First-principles data

HSE06 run on wurtzite AlN in P63mc, Ga on Al's site next to a vacancy of N, charge 0, spin 1/2, about C1 symmetry, nucleus: Ga with 3 N at 1.97 to 2.00 Å, part of the defect and with the most spin (remark: the isotropic part lacks core polarization) finished: isotropic ⁶⁹Ga hyperfine coupling a = 1971 MHz, axial ⁶⁹Ga hyperfine coupling b (A∥ = a + 2b) = 55.8 MHz
DD-PBE0 on HSE06 geometries run on wurtzite GaN, Ag-on-Ga substitution (Ag(Ga)), charge 0, spin 1, about Cs symmetry, nucleus: Ga with 4 N at 1.92 to 1.95 Å, 3.85 Å from the atom with the most spin, mean of 2 alike (remark: the isotropic part lacks core polarization) finished: isotropic ⁶⁹Ga hyperfine coupling a = -9.12 MHz, axial ⁶⁹Ga hyperfine coupling b (A∥ = a + 2b) = 1.18 MHz
PBEsol on HSE06 geometries run on InGaZnO4 in P2/m, W on In's site next to Zn on Ga's site, Ga and Zn ordered in rows, charge 0, spin 1, on the In site with 6 O at a mean 2.19 Å, about Cs symmetry, nucleus: Ga with 5 O at 1.86 to 2.16 Å, 3.6 Å from the atom with the most spin (remark: sensitive to the k-mesh; rough, as it's sensitive to the k-mesh; the isotropic part lacks core polarization) finished: isotropic ⁶⁹Ga hyperfine coupling a = 3.57 MHz, axial ⁶⁹Ga hyperfine coupling b (A∥ = a + 2b) = 0.50 MHz
DD-PBE0 on HSE06 geometries run on monoclinic Ga2O3, K-on-Ga substitution (K(Ga)), charge -1, spin 1/2, on the Ga site with 6 O at a mean 2.00 Å, about C1 symmetry, nucleus: Ga with 6 O at 1.94 to 2.08 Å, 4.13 Å from the atom with the most spin (remark: this charge is never the stable one; the isotropic part lacks core polarization) finished: isotropic ⁶⁹Ga hyperfine coupling a = -10.8 MHz, axial ⁶⁹Ga hyperfine coupling b (A∥ = a + 2b) = 1.01 MHz
PBEsol on HSE06 geometries run on alpha-Al2O3 in R-3c, Ga on Al's site next to Mg on Al's site, charge 0, spin 1/2, about C1 symmetry, nucleus: Ga with 5 O at 1.84 to 2.08 Å, part of the defect, 2.33 Å from the atom with the most spin (remark: the isotropic part lacks core polarization) finished: isotropic ⁶⁹Ga hyperfine coupling a = -32.7 MHz, axial ⁶⁹Ga hyperfine coupling b (A∥ = a + 2b) = 1.72 MHz
HSE06 run on cubic GaAs, Si–vacancy complex (Si(Ga)–V(As)), charge +1, spin 1/2, about Cs symmetry, nucleus: Ga with 4 As at 2.44 to 2.49 Å, 4.04 Å from the atom with the most spin (remark: this charge is never the stable one; the isotropic part lacks core polarization) finished: isotropic ⁶⁹Ga hyperfine coupling a = 62.4 MHz, axial ⁶⁹Ga hyperfine coupling b (A∥ = a + 2b) = 7.79 MHz
PBEsol on HSE06 geometries run on zinc-blende GaP in F-43m, Zn on Ga's site next to a vacancy of P, charge +1, spin 1/2, about C3v symmetry, nucleus: Ga with 3 P at 2.32 Å, with the most spin, mean of 3 alike (remark: this charge is never the stable one; the isotropic part lacks core polarization) finished: isotropic ⁶⁹Ga hyperfine coupling a = 104 MHz, axial ⁶⁹Ga hyperfine coupling b (A∥ = a + 2b) = 35.5 MHz
DD-PBE0 on HSE06 geometries run on α-quartz SiO2, Ga–S complex (Ga(Si)–S(O)), charge 0, spin 1/2, about C1 symmetry, nucleus: Ga with 3 O at 1.76 to 1.79 Å and 1 S at 2.34 Å, part of the defect, 2.34 Å from the atom with the most spin (remark: the isotropic part lacks core polarization) finished: isotropic ⁶⁹Ga hyperfine coupling a = -40.1 MHz, axial ⁶⁹Ga hyperfine coupling b (A∥ = a + 2b) = -2.03 MHz